DFT results

Be$_{2}$Sn$_{2}$As$_{3}$P (No. 5), small hole polaron
functional: DFT-r2SCAN
remark: no self-trapped carrier was found
trapping energy: 0.00 eV

AgAuO$_{2}$ (No. 14), $\mathrm{Ni_{Ag}}$ center
functional: r²SCAN with HSE06 band edges
transition level above valence band (+1/0): 0.97 eV
transition level below conduction band (+1/0): 0.84 eV

triclinic silver dimolybdate, (010) face, terminated by 2 O, with O beneath
functional: DFT-r2SCAN
surface energy: 0.39 J/m²

Y$_{0.5}$Gd$_{0.5}$VO$_{4}$ (No. 141), random solid solution
functional: DFT-r2SCAN
formation energy: -3.27 eV per atom

α-uranyl hydroxide, (111) face, H-terminated, with O beneath
functional: r²SCAN+rVV10
tensile surface stress averaged over directions: 1.3 N/m

SrVI4 (C2/m)
functional: DFT-HSE06
calculated layer band gap: 3.83 eV

BaPtAs2 (Cmcm), (110) surface, ending in Ba over As
functional: DFT-r2SCAN
tensile surface stress averaged over directions: 1.1 N/m

NaBC$_{4}$O$_{8}$ (NaBOB) (No. 63), (100) face, O-terminated, with O and C beneath
functional: DFT-r2SCAN
surface energy: 0.11 J/m²

Ba2CaIrO6 (Fm-3m), (100) surface, ending in O over 2 Ba, from the bulk band edges
functional: DFT-r2SCAN
electron affinity: 3.43 eV

Co(BF$_{4}$)F (No. 15), (100) face, F-terminated, with F and CoBF beneath
functional: r²SCAN+U
empty surface states below conduction bottom: 0.25 eV
tensile surface stress averaged over directions: 0.3 N/m

YIr2B2 (Fddd), (111) surface, ending in Y over B
functional: DFT-r2SCAN
work function: 3.48 eV

ZrRh3B (Pm-3m), (111) surface, ending in half a plane of B over ZrRh3
functional: DFT-r2SCAN
surface energy: 2.19 J/m²

triclinic CaGe$_{2}$O$_{5}$, (100) face, O-terminated, with Ca beneath
functional: DFT-r2SCAN
outer atoms move out from slab middle (O): -0.34 Å

TaRuSb (No. 216), (100) face, terminated by half a layer of Ru, with TaSb beneath
functional: DFT-r2SCAN
work function: 3.75 eV

monoclinic cesium tin trichloride, (011) face, Cl-terminated, with Cl and 2 Cs beneath
functional: r²SCAN+rVV10
filled surface states above valence top: 0.67 eV
tensile surface stress averaged over directions: 0.0 N/m

In$_{2}$MoO$_{6}$ (No. 136), $\mathrm{In_{i}}$ center
functional: r²SCAN with HSE06 band edges
remark: further charges may be stable
unpaired electrons (charge +3): 0.00
unpaired electrons (charge +2): 1

UAsTe (No. 139), (001) face, Te-terminated, with U beneath
functional: DFT-r2SCAN
work function: 5.02 eV

BeSnAsP (No. 24), $\mathrm{V_{Be}}$ center, under the most favorable growth conditions for the defect
functional: r²SCAN with HSE06 band edges
formation energy with Fermi level in mid gap: 1.92 eV

Ba$_{2}$YbSbO$_{6}$ (No. 225), (110) face, terminated by 2 O, with Ba$_{2}$YbSbO$_{2}$ beneath
functional: DFT-r2SCAN
filled surface states above valence top: 0.18 eV
tensile surface stress averaged over directions: -0.1 N/m

La$_{2}$PdSb$_{2}$ (No. 186), (10-10) face, terminated by La (out of La$_{2}$Sb), with half a layer of Pd$_{2}$Sb$_{2}$, LaSb (out of La$_{2}$Sb) and La$_{2}$Sb beneath
functional: r²SCAN+rVV10
surface energy: 1.21 J/m²

Y2O2(O2) (C2/m), (010) surface, ending in YO2 over YO2, from the bulk band edges
functional: DFT-HSE06
ionization energy: 5.60 eV

alpha-stannous oxide, $\mathrm{Y_{Sn}}$-$\mathrm{Ga_{Sn}}$ complex
functional: DFT-HSE06
transition level above valence band (+2/0): 0.32 eV
transition level below conduction band (+2/0): 0.29 eV

orthorhombic carnegieite NaAlSiO$_{4}$, $\mathrm{Si_{Al}}$ center, 4a site, fractional coordinates 0.03, 0.94, 0.75, growth limit where the defect forms most readily
functional: r²SCAN with HSE06 band edges
remark: further charges may be stable
formation energy with Fermi level at valence band top (charge +1): -4.19 eV
formation energy with Fermi level at valence band top (charge -1): 8.13 eV

BiSiSe$_{3}$ (No. 148)
functional: r²SCAN+rVV10 with HSE06 band edges
p type limit above valence band: -0.23 eV
n type limit below conduction band: 0.26 eV